Simulation summary

GeSi2 (No. 119) by r²SCAN+rVV10 => G-modulus 65 GPa, E 158 GPa
Sr2AgInAsPH2 (No. 53) by r2SCAN meta-GGA => G-modulus 28 GPa, E 70 GPa
tetragonal Mo2B by r2SCAN meta-GGA => G-modulus 159 GPa, E 406 GPa
Ra2Pt2Ag (No. 71) by GGA-PBEsol => G-modulus 24 GPa, E 64 GPa
Rb5AlO4 (Pnma) by r2SCAN meta-GGA => G-modulus 14 GPa, E 37 GPa
BiTiVO6 (No. 18) by r2SCAN meta-GGA => G-modulus 42 GPa, E 111 GPa
Li2NbVS4 (No. 51) by r²SCAN+rVV10 => G-modulus 61 GPa, E 146 GPa
BiSbTe3 (No. 11) by r²SCAN+rVV10 => G-modulus 19 GPa, E 46 GPa
CuZnO2 (P42/mmc) by r²SCAN+U => G-modulus 28 GPa, E 79 GPa
AuGe5Te4 (No. 166) by r2SCAN meta-GGA => G-modulus 8 GPa, E 22 GPa
Sr4La5C18 (No. 123) by r2SCAN meta-GGA => G-modulus 32 GPa, E 84 GPa
YIn2N3 (No. 36) by r2SCAN meta-GGA => G-modulus 41 GPa, E 112 GPa
BiScO3 (R3c) by r²SCAN+rVV10 => G-modulus 44 GPa, E 116 GPa
Cu2AsO4 (No. 2) by r²SCAN+U => G-modulus 33 GPa, E 86 GPa
CsDySb2TeSe4 (No. 62) by r²SCAN+rVV10 => G-modulus 14 GPa, E 36 GPa
Th3SnO8 (P2/c) by r2SCAN meta-GGA => G-modulus 86 GPa, E 222 GPa
La2CuGe3 (P-6m2) by r2SCAN meta-GGA => G-modulus 38 GPa, E 97 GPa
Lu2O2(O2) (No. 14) by r2SCAN meta-GGA => G-modulus 75 GPa, E 196 GPa
CsUO3 (Pm-3m) by r2SCAN meta-GGA => G-modulus 77 GPa, E 195 GPa
Zr7TaN8 (No. 194) by r2SCAN meta-GGA => G-modulus 170 GPa, E 422 GPa
NiB4O7 (F-43m) by r²SCAN+U => G-modulus 85 GPa, E 224 GPa
Sc2Hf2C2NCl2 (No. 164) by r2SCAN meta-GGA => G-modulus 38 GPa, E 94 GPa
ZnTaO3 (No. 2) by r2SCAN meta-GGA => G-modulus 48 GPa, E 132 GPa
InOBr (No. 87) by r²SCAN+rVV10 => G-modulus 19 GPa, E 51 GPa
Ni2AlSi3 (No. 115) by r2SCAN meta-GGA => G-modulus 87 GPa, E 223 GPa
V3(O2)F13 (No. 11) by r²SCAN+U+rVV10 => G-modulus 8.7 GPa, E 22.1 GPa
YB (No. 194) by DFT-LDA => G-modulus 43 GPa, E 110 GPa
CsNaSnF6 (No. 60) by r2SCAN meta-GGA => G-modulus 14 GPa, E 35 GPa
LiCu2 (Fd-3m) by r2SCAN meta-GGA => G-modulus 40 GPa, E 104 GPa
PbHfO3 (R3c) by r²SCAN+rVV10 => G-modulus 64 GPa, E 163 GPa
Mg4W2O9 (No. 15) by r²SCAN+U => G-modulus 77 GPa, E 198 GPa
MgAlIrS4 (No. 74) by r2SCAN meta-GGA => G-modulus 44 GPa, E 116 GPa